Computed values

r²SCAN+rVV10 predicts that the band of the bend of OH bonded to Si (mixed with the antisymmetric N-C stretch of CH3 bonded to N; the highest in wavenumber of 3 such; one mode per cell) at the reacting site after the step O-H* + SiMe2(NMe2)2 → O-SiMe(NMe2)2* + CH4 on a-SiO₂ with 4.1 surface OH sites per nm² (1.5 nm² cell) (remark: one small patch, and a learned potential made the glass; the product may have lower forms) has a band composition (share of the assigned motion) of 54 %.